Calculations on a Te-on-Si substitution (Te_Si) in beta-moly disilicide [P6222, hexagonal] (1 in every 18 substituted) with rev-vdW-DF2 (remark: doubtful: it includes the strain energy of another functional's geometry) yield a ΔE_sub of 4.1 eV.
With PET-OMat-S (machine-learned potential), we obtain for a Pb-on-Sc substitution (Pb_Sc) (site 2 of 4) in Sr3Sc4O9 [R3, rhombohedral] (1 in every 8 substituted) a ΔE_sub of 7.1 eV.
Calculations on a P-on-N substitution (P_N) (next to 6 Hf) in Hf3ZrCN2 [R3m, rhombohedral] (1 in every 8 substituted) with HSE06 hybrid DFT (remark: doubtful: it includes the strain energy of another functional's geometry) yield a ΔE_sub of 2.2 eV.
With GGA-PBEsol, we obtain for a Sr-on-Na substitution (Sr_Na) (site 1 of 2) in sodium manganese orthosilicate [Pc, monoclinic] (1 in every 8 substituted) a ΔE_sub of -0.1 eV.
With r2SCAN meta-GGA, we obtain for a Pb-on-In substitution (Pb_In) (site 4 of 4) in ordered In0.8Al0.2As0.2Sb0.8 [P1, triclinic] (1 in every 12 substituted) (remark: doubtful) a ΔE_sub of 1.1 eV.
Calculations on a P-on-Te substitution (P_Te) in GaBiTe2 [R-3m, rhombohedral] (1 in every 14 substituted) with DFT-LDA (remark: doubtful: it includes the strain energy of another functional's geometry) yield a ΔE_sub of 0.3 eV.
Calculations on a Pb-on-Ge substitution (Pb_Ge) in scheelite hafnium germanate (1 in every 4 substituted) with optB86b-vdW (remark: doubtful: it includes the strain energy of another functional's geometry) yield a ΔE_sub of 3.2 eV.
Calculations on a Ga-on-Zn substitution (Ga_Zn) in ZnInGeAs3 [Cm, monoclinic] (1 in every 6 substituted) with optPBE-vdW (remark: doubtful: it includes the strain energy of another functional's geometry) yield a ΔE_sub of 0.0 eV.
Calculations on a F-on-Cl substitution (F_Cl) in KLiPdCl6 [P312, trigonal] (1 in every 36 substituted) with HSE06 hybrid DFT yield a ΔE_sub of -1.5 eV.
With PET-OMat-S (machine-learned potential), we obtain for a Ru-on-Os substitution (Ru_Os) in PuOsB4 [Cmmm, orthorhombic] (1 in every 4 substituted) (remark: not the ground state) a ΔE_sub of -0.3 eV.
Calculations on a Nb-on-Cu substitution (Nb_Cu) in anti-ReO3 tricopper nitride (1 in every 24 substituted) with r2SCAN+D3(BJ) (remark: doubtful) yield a ΔE_sub of 1.0 eV.
Calculations on Cl substituting for Br in Fr2LuAgBr6 [I4/mmm] (1 in 18) with HSE06 hybrid DFT (remark: doubtful: it includes the strain energy of another functional's geometry) yield a ΔE_sub of -0.4 eV.
Calculations on a Pt-on-Cu substitution (Pt_Cu) in Ba2CuO3 [Immm, orthorhombic] (1 in every 5 substituted) with DFT-LDA (remark: doubtful: it includes the strain energy of another functional's geometry) yield a ΔE_sub of -0.2 eV.
Calculations on Zn substituting for Ga (site 2 of 3) in Sr2Rh3PtGa4 [P-4m2] (1 in 16) with GGA-PBEsol yield a ΔE_sub of 0.5 eV.
With r2SCAN-L, we obtain for Cd substituting for Ni in V3Ni [Pm-3n] (1 in 8) (remark: doubtful: it includes the strain energy of another functional's geometry) a ΔE_sub of 2.3 eV.
With N12, we obtain for a Zn-on-Cu substitution (Zn_Cu) in CuIn2PSe2 [I-4m2, tetragonal] (1 in every 5 substituted) a ΔE_sub of 0.0 eV.